Sc5AsSe5 [C2/m] | r²SCAN+rVV10, from the Fermi surface | average unscreened plasma frequency: 3.45 eV
Cu3As [Pm-3m] | r²SCAN, from the Fermi surface | average unscreened plasma frequency: 7.54 eV
Ta2LaO6 [C2/m, #12] | r²SCAN, from the Fermi surface | average unscreened plasma frequency: 2.38 eV
InZr4C3 [P63/mmc, #194] | r²SCAN, from the Fermi surface | average unscreened plasma frequency: 3.06 eV
HgSbAs [R3m, #160] | r²SCAN+rVV10, from the Fermi surface | average unscreened plasma frequency: 2.54 eV
Nb3Al3C [Fd-3m] | r²SCAN, from the Fermi surface | average unscreened plasma frequency: 2.55 eV
TiSc4N5 [I4/m, #87] | r²SCAN, from the Fermi surface | average unscreened plasma frequency: 3.95 eV
Ba4O3 [Pm-3m, #221] | r²SCAN, from the Fermi surface | average unscreened plasma frequency: 2.84 eV
Pt2AgCd4 [R-3m] | r²SCAN, from the Fermi surface | average unscreened plasma frequency: 6.48 eV
Mo3Ru [Pm-3n] | r²SCAN, from the Fermi surface | average unscreened plasma frequency: 5.04 eV
Zn3PtSrGe [P-6m2, #187] | r²SCAN, from the Fermi surface | average unscreened plasma frequency: 4.65 eV
Nb3HfC4 [Pm-3m, #221] | r²SCAN, from the Fermi surface | average unscreened plasma frequency: 6.62 eV
MgBi3O7 [Pnma, #62] | r²SCAN, from the Fermi surface | average unscreened plasma frequency: 1.66 eV
Al2Ti6C [P-3m1, #164] | r²SCAN, from the Fermi surface | average unscreened plasma frequency: 1.95 eV
In3Te4 [R-3m, #166] | r²SCAN+rVV10, from the Fermi surface | average unscreened plasma frequency: 3.21 eV
Be2Zr [P6/mmm, #191] | r²SCAN, from the Fermi surface | average unscreened plasma frequency: 4.96 eV
Ti4La3O12 [Amm2, #38] | r²SCAN+rVV10, from the Fermi surface | average unscreened plasma frequency: 2.07 eV
GaPd2Ba [Pmmn, #59] | r²SCAN+rVV10, from the Fermi surface | average unscreened plasma frequency: 4.18 eV
SrPtZn [Pnma] | r²SCAN, from the Fermi surface | average unscreened plasma frequency: 4.12 eV
Nb2TaB6 [P6/mmm, #191] | r²SCAN+rVV10, from the Fermi surface | average unscreened plasma frequency: 8.24 eV
TlPd5P [P4/mmm, #123] | r²SCAN, from the Fermi surface | average unscreened plasma frequency: 3.26 eV
Ru2Si [Pnma, #62] | r²SCAN, from the Fermi surface | average unscreened plasma frequency: 3.62 eV
Chevrel phase Mo6CaSe8 | r²SCAN+rVV10, from the Fermi surface | average unscreened plasma frequency: 1.08 eV
B2 CuSc [Pm-3m, #221] | r²SCAN, from the Fermi surface | average unscreened plasma frequency: 5.60 eV
Zn2Rh3La [P6/mmm, #191] | r²SCAN, from the Fermi surface | average unscreened plasma frequency: 4.27 eV
Ta2Se [P4/nmm, #129] | r²SCAN, from the Fermi surface | average unscreened plasma frequency: 2.75 eV
In4HgTe2Se [P2/m, #10] | r²SCAN+rVV10, from the Fermi surface | average unscreened plasma frequency: 4.03 eV
MoCr2 [Fd-3m] | r²SCAN+rVV10, from the Fermi surface | average unscreened plasma frequency: 3.45 eV
AlSc2Si [Amm2, #38] | r²SCAN, from the Fermi surface | average unscreened plasma frequency: 3.36 eV
Au3Ac [P63/mmc, #194] | r²SCAN, from the Fermi surface | average unscreened plasma frequency: 4.06 eV
CoTe [P63/mmc, #194] | r²SCAN+rVV10, from the Fermi surface | average unscreened plasma frequency: 2.09 eV
Ni2LaSi2 [C2/c, #15] | r²SCAN, from the Fermi surface | average unscreened plasma frequency: 3.45 eV